Simulation summary

Compound & Symmetry & Case & Method & Remark & ²⁷Al Fermi contact coupling A_iso [MHz] & Axial part b of the aluminum-27 hyperfine interaction (A∥ = A_iso + 2b) [MHz] \\
\hline
wurtzite aluminum nitride & - & complex of a sulfur substitutional on nitrogen and a zirconium substitutional on aluminum, charge +1, spin 1/2, about Cs symmetry, nucleus: Al with 3 N at 1.85 to 1.86 Å and 1 S at 2.20 Å, 3.75 Å from the atom with the most spin, mean of 2 alike & r2SCAN on HSE06 geometries & the isotropic part lacks core polarization & 7.95 & 0.97 \\
theta-alumina & No. 12 & complex of a fluorine substitutional on oxygen and a fluorine substitutional on oxygen, charge -1, spin 1/2, on the O site with 3 Al at a mean 1.83 Å and the O site with 3 Al at a mean 1.79 Å, about C1 symmetry, nucleus: Al with 3 O at 1.79 to 1.85 Å and 1 Al at 2.46 Å, 2.46 Å from the atom with the most spin & HSE06 & the isotropic part lacks core polarization & 266 & 20.2 \\
hexagonal germanium dioxide & - & complex of an aluminum substitutional on germanium and a hafnium substitutional on germanium, charge 0, spin 1/2, about C1 symmetry, nucleus: Al with 4 O at 1.71 to 1.81 Å, part of the defect, 1.81 Å from the atom with the most spin & HSE06 & HSE06, which gave the structure, may spread the hole too far; the isotropic part lacks core polarization & -29.4 & 0.73 \\